First-principles data

Crystal & Symmetry & Theory & Result \\
\hline
Sc4BiP2 & Cmcm & DFT (r2SCAN) & P 3p orbital occupancy per atom 4.1; centroid of the occupied P 3p PDOS (E_F = 0) -3.43 eV \\
Cr2P3O10 & P21/m & r2SCAN+U & Cr 3d orbital occupancy per atom 4.1; centroid of the occupied Cr 3d PDOS (E_F = 0) -3.65 eV; P 3p orbital occupancy per atom 0.9; centroid of the occupied P 3p PDOS (E_F = 0) -8.40 eV; O 2p orbital occupancy per atom 4.8; centroid of the occupied O 2p PDOS (E_F = 0) -6.26 eV \\
rhombohedral Sc4MgRh2Ga & No. 166 & DFT (r2SCAN) & Sc 3d orbital occupancy per atom 1.9; centroid of the occupied Sc 3d PDOS (E_F = 0) -1.97 eV; Rh 4d orbital occupancy per atom 8.4; centroid of the occupied Rh 4d PDOS (E_F = 0) -2.65 eV; Ga 4s orbital occupancy per atom 1.3; centroid of the occupied Ga 4s PDOS (E_F = 0) -6.66 eV \\
rhombohedral Sc3Mg3Zn2 & No. 160 & DFT (r2SCAN) & Sc 3d orbital occupancy per atom 2.2; centroid of the occupied Sc 3d PDOS (E_F = 0) -1.28 eV; Zn 3d orbital occupancy per atom 10; centroid of the occupied Zn 3d PDOS (E_F = 0) -7.08 eV \\
rhombohedral Sc8As3SeS4 & No. 166 & DFT (r2SCAN) & Se 4p orbital occupancy per atom 4.8; centroid of the occupied Se 4p PDOS (E_F = 0) -4.93 eV; S 3p orbital occupancy per atom 4.8; centroid of the occupied S 3p PDOS (E_F = 0) -5.51 eV \\
tetragonal VCoPt2 & No. 123 & DFT (r2SCAN) & V 3d orbital occupancy per atom 3.8; centroid of the occupied V 3d PDOS (E_F = 0) -2.38 eV; Co 3d orbital occupancy per atom 7.7; centroid of the occupied Co 3d PDOS (E_F = 0) -2.59 eV; Pt 5d orbital occupancy per atom 8.9; centroid of the occupied Pt 5d PDOS (E_F = 0) -4.32 eV \\
Mg5Pd6In & Immm & DFT (r2SCAN) & Pd 4d orbital occupancy per atom 9.6; centroid of the occupied Pd 4d PDOS (E_F = 0) -3.22 eV; In 5s orbital occupancy per atom 1.2; centroid of the occupied In 5s PDOS (E_F = 0) -6.41 eV; In 5p orbital occupancy per atom 2.7; centroid of the occupied In 5p PDOS (E_F = 0) -3.25 eV \\
monoclinic Cs3Y2PuTe6 & No. 12 & r2SCAN+rVV10 & Te 5s orbital occupancy per atom 1.7; occupied Te 5s band centre relative to the VBM -10.47 eV; Te 5p orbital occupancy per atom 4.8; occupied Te 5p band centre relative to the VBM -1.93 eV \\
hexagonal Sc6WTe2 & No. 189 & DFT (r2SCAN) & Sc 3d orbital occupancy per atom 1.9; centroid of the occupied Sc 3d PDOS (E_F = 0) -1.66 eV; W 5d orbital occupancy per atom 5.3; centroid of the occupied W 5d PDOS (E_F = 0) -1.74 eV; Te 5s orbital occupancy per atom 1.7; centroid of the occupied Te 5s PDOS (E_F = 0) -12.95 eV \\
orthorhombic MnRu5Al6 & No. 65 & DFT (r2SCAN) & Mn 3d orbital occupancy per atom 5.6; centroid of the occupied Mn 3d PDOS (E_F = 0) -2.95 eV; Ru 4d orbital occupancy per atom 7.7; centroid of the occupied Ru 4d PDOS (E_F = 0) -2.17 eV; Al 3p orbital occupancy per atom 2.0; centroid of the occupied Al 3p PDOS (E_F = 0) -3.77 eV \\
rhombohedral MnOF & No. 166 & r2SCAN+U & Mn 3d orbital occupancy per atom 4.9; occupied Mn 3d band centre relative to the VBM -3.19 eV; O 2p orbital occupancy per atom 5.0; occupied O 2p band centre relative to the VBM -2.94 eV; F 2p orbital occupancy per atom 5.7; occupied F 2p band centre relative to the VBM -4.24 eV \\
orthorhombic ordered In0.5Al0.5Cl2 & No. 62 & r2SCAN+rVV10 & In 5s orbital occupancy per atom 2.0; occupied In 5s band centre relative to the VBM -1.51 eV; In 5p orbital occupancy per atom 0.6; Al 3p orbital occupancy per atom 1.5; Cl 3p orbital occupancy per atom 5.4; occupied Cl 3p band centre relative to the VBM -2.44 eV \\
Pb8Zr5Ti3O24 & Pm & DFT (r2SCAN) & Ti 3d orbital occupancy per atom 2.0; occupied Ti 3d band centre relative to the VBM -3.27 eV; O 2p orbital occupancy per atom 4.9; occupied O 2p band centre relative to the VBM -2.41 eV \\
hexagonal ZrAu2Zn3 & No. 191 & DFT (r2SCAN) & Zr 4d orbital occupancy per atom 3.4; centroid of the occupied Zr 4d PDOS (E_F = 0) -2.30 eV; Au 5d orbital occupancy per atom 9.6; centroid of the occupied Au 5d PDOS (E_F = 0) -5.72 eV; Zn 3d orbital occupancy per atom 10; centroid of the occupied Zn 3d PDOS (E_F = 0) -7.89 eV \\
tetragonal FeCo2 & No. 123 & DFT (r2SCAN) & Fe 3d orbital occupancy per atom 6.7; centroid of the occupied Fe 3d PDOS (E_F = 0) -3.36 eV; Co 3d orbital occupancy per atom 7.7; centroid of the occupied Co 3d PDOS (E_F = 0) -3.05 eV \\
orthorhombic Ba3Pd2Ga9 & No. 71 & DFT (r2SCAN) & Ba 5p orbital occupancy per atom 5.9; centroid of the occupied Ba 5p PDOS (E_F = 0) -13.85 eV; Pd 4d orbital occupancy per atom 9.3; centroid of the occupied Pd 4d PDOS (E_F = 0) -3.44 eV; Ga 4s orbital occupancy per atom 1.2; centroid of the occupied Ga 4s PDOS (E_F = 0) -6.21 eV \\
tetragonal LaSbO4 & No. 88 & DFT (r2SCAN) & Sb 5p orbital occupancy per atom 1.1; occupied Sb 5p band centre relative to the VBM -3.51 eV; O 2p orbital occupancy per atom 4.9; occupied O 2p band centre relative to the VBM -1.61 eV \\
tetragonal Ba2In4Ga3Sn & No. 115 & DFT (r2SCAN) & Ba 5p orbital occupancy per atom 5.9; centroid of the occupied Ba 5p PDOS (E_F = 0) -14.34 eV; In 5s orbital occupancy per atom 1.1; centroid of the occupied In 5s PDOS (E_F = 0) -5.87 eV; In 5p orbital occupancy per atom 2.2; centroid of the occupied In 5p PDOS (E_F = 0) -3.37 eV \\
orthorhombic Ag3Au2Zn3 & No. 47 & DFT (r2SCAN) & Ag 4d orbital occupancy per atom 9.9; centroid of the occupied Ag 4d PDOS (E_F = 0) -5.16 eV; Au 5d orbital occupancy per atom 9.8; centroid of the occupied Au 5d PDOS (E_F = 0) -4.95 eV; Zn 3d orbital occupancy per atom 10; centroid of the occupied Zn 3d PDOS (E_F = 0) -7.83 eV \\
C14H10N2O5 & P21 & r2SCAN+rVV10 & N 2p orbital occupancy per atom 2.8; occupied N 2p band centre relative to the VBM -6.53 eV \\
hexagonal Hf6IrAl2 & No. 189 & DFT (r2SCAN) & Hf 5d orbital occupancy per atom 3.0; centroid of the occupied Hf 5d PDOS (E_F = 0) -1.76 eV; Ir 5d orbital occupancy per atom 7.9; centroid of the occupied Ir 5d PDOS (E_F = 0) -3.52 eV; Al 3p orbital occupancy per atom 2.4; centroid of the occupied Al 3p PDOS (E_F = 0) -2.28 eV \\
tetragonal MnPd9Ag2 & No. 123 & DFT (r2SCAN) & Mn 3d orbital occupancy per atom 5.4; centroid of the occupied Mn 3d PDOS (E_F = 0) -2.85 eV; Pd 4d orbital occupancy per atom 9.4; centroid of the occupied Pd 4d PDOS (E_F = 0) -2.43 eV; Ag 4d orbital occupancy per atom 9.8; centroid of the occupied Ag 4d PDOS (E_F = 0) -4.31 eV \\
monoclinic CsZnFe2Cl8 & No. 12 & r2SCAN+U+rVV10 & Cs 5p orbital occupancy per atom 6.0; centroid of the occupied Cs 5p PDOS (E_F = 0) -7.41 eV; Zn 3d orbital occupancy per atom 10; centroid of the occupied Zn 3d PDOS (E_F = 0) -6.58 eV; Fe 3d orbital occupancy per atom 6.0; centroid of the occupied Fe 3d PDOS (E_F = 0) -5.50 eV \\
Zr4CoAg & P4/mcc & DFT (r2SCAN) & Zr 4d orbital occupancy per atom 3.1; centroid of the occupied Zr 4d PDOS (E_F = 0) -1.47 eV; Co 3d orbital occupancy per atom 7.9; centroid of the occupied Co 3d PDOS (E_F = 0) -2.07 eV; Ag 4d orbital occupancy per atom 9.7; centroid of the occupied Ag 4d PDOS (E_F = 0) -5.68 eV \\
tetragonal Sc2Sn3Bi & No. 141 & DFT (r2SCAN) & Bi 6s orbital occupancy per atom 1.7; centroid of the occupied Bi 6s PDOS (E_F = 0) -11.14 eV; Bi 6p orbital occupancy per atom 3.3; centroid of the occupied Bi 6p PDOS (E_F = 0) -3.37 eV \\
orthorhombic SO3 & No. 40 & r2SCAN+rVV10 & S 3p orbital occupancy per atom 1.4; occupied S 3p band centre relative to the VBM -5.89 eV; O 2p orbital occupancy per atom 4.6; occupied O 2p band centre relative to the VBM -2.54 eV \\
monoclinic La4IrPt2 & No. 12 & DFT (r2SCAN) & Pt 5d orbital occupancy per atom 8.9; centroid of the occupied Pt 5d PDOS (E_F = 0) -3.70 eV \\
triclinic ZnSb4(NH3)6S7 & No. 2 & r2SCAN+rVV10 & Zn 3d orbital occupancy per atom 10; occupied Zn 3d band centre relative to the VBM -4.52 eV; Sb 5s orbital occupancy per atom 1.8; occupied Sb 5s band centre relative to the VBM -8.16 eV; Sb 5p orbital occupancy per atom 2.2; occupied Sb 5p band centre relative to the VBM -3.11 eV \\
C10H8AgCuN5O8 & P-1 & r2SCAN+rVV10 & Ag 4d orbital occupancy per atom 9.8; occupied Ag 4d band centre relative to the VBM -1.82 eV; Cu 3d orbital occupancy per atom 9.2; occupied Cu 3d band centre relative to the VBM -2.52 eV; C 2p orbital occupancy per atom 2.2; occupied C 2p band centre relative to the VBM -6.20 eV \\
cubic Ba3InO & No. 221 & r2SCAN+rVV10 & Ba 5p orbital occupancy per atom 5.9; centroid of the occupied Ba 5p PDOS (E_F = 0) -13.96 eV; In 5s orbital occupancy per atom 1.6; centroid of the occupied In 5s PDOS (E_F = 0) -4.73 eV; In 5p orbital occupancy per atom 3.3; centroid of the occupied In 5p PDOS (E_F = 0) -0.60 eV \\
cubic MgNiRuSi & No. 216 & DFT (r2SCAN) & Ni 3d orbital occupancy per atom 9.0; centroid of the occupied Ni 3d PDOS (E_F = 0) -2.56 eV; Ru 4d orbital occupancy per atom 7.9; centroid of the occupied Ru 4d PDOS (E_F = 0) -2.89 eV; Si 3p orbital occupancy per atom 3.1; centroid of the occupied Si 3p PDOS (E_F = 0) -4.90 eV \\
Tm-124 (Ba2TmCu4O8) & - & DFT (r2SCAN) & Ba 5p orbital occupancy per atom 5.9; centroid of the occupied Ba 5p PDOS (E_F = 0) -11.40 eV; Tm 5d orbital occupancy per atom 1.2; centroid of the occupied Tm 5d PDOS (E_F = 0) -3.93 eV; Cu 3d orbital occupancy per atom 9.2; centroid of the occupied Cu 3d PDOS (E_F = 0) -2.88 eV \\